At the PBE0-D3(BJ)/SMD//B3LYP-D4 level, the aqueous oxidation of the Si-H bond of Si(SiH3)2F-H (a cluster model of silicon) by H2O2 with NH3 (3 further explicit waters, etchant at 1 mol/L, its parts already together, multistep oxidation) (remark: this method missed its lab check; the change with temperature is unreliable) shows a log10 of the Eyring rate per bond in s⁻¹ (80 °C, 1 mol/L of preassociated etchant) of 3.8.
At the LC-ωPBE-D3(BJ)/SMD//B3LYP-D4 level, Si-O bond breaking by H<sub>3</sub>PO<sub>4</sub>(aq) plus H<sub>3</sub>O⁺(aq) in SiO<sub>2</sub> modeled as a Si(OSiH<sub>3</sub>)<sub>2</sub>(OH)-OH cluster (with 3 extra water molecules treated explicitly, 1 mol L⁻¹ preassembled etchant, via an associative pathway) (remark: this method missed its lab check; the change with temperature is unreliable) shows a log10 of the Eyring rate per bond in s⁻¹ (80 °C, 1 mol/L of preassociated etchant) of 0.9 and a log10 of the Eyring rate per bond in s⁻¹ (160 °C, 1 mol/L of preassociated etchant) of 1.1.
At the r²SCAN-D4/SMD//B3LYP-D4 level, the aqueous cleavage of the Si-O bond of Si(CH3)2-O in the ring Si(CH3)2O(SiH2O) (a cluster model of a low-k organosilicate) by F⁻ (3 further explicit waters, etchant at 1 mol/L, associative path) (remark: this method missed its lab check; the change with temperature is unreliable) shows a log10 of the Eyring rate per bond in s⁻¹ (80 °C, 1 mol/L of etchant) of 6.5.
At the ωB97M-V/C-PCM//B3LYP-D4 level, the aqueous cleavage of the Si-N bond of Si(CH3)2(NH2)-NHSiH3 (a cluster model of SiCN) by water (helped by NH3) (3 further explicit waters, etchant at 1 mol/L, associative path) (remark: this method missed its lab check; the change with temperature is unreliable; ωB97M-V's Si-N barriers are far below those from measured etch rates) shows a log10 of the Eyring rate per bond in s⁻¹ (80 °C, 1 mol/L of etchant) of -3.9.
According to PBE0-D3(BJ)/SMD//B3LYP-D4, the rupture of the Si–N bond of Si(NH<sub>2</sub>)<sub>3</sub>-N(SiH<sub>3</sub>)<sub>2</sub> (a molecular model of silicon nitride) by the HF<sub>2</sub>⁻ anion together with the NH<sub>4</sub>⁺ cation in water (with 3 extra water molecules treated explicitly, 1 mol L⁻¹ preassembled etchant, via an associative pathway) (remark: this method missed its lab check; the change with temperature is unreliable; probably overstates the barrier, as another protonated group would leave first; a lower path may exist; ωB97M-V's Si-N barriers are far below those from measured etch rates) has a log10 of the Eyring rate per bond in s⁻¹ (80 °C, 1 mol/L of preassociated etchant) of -1.6.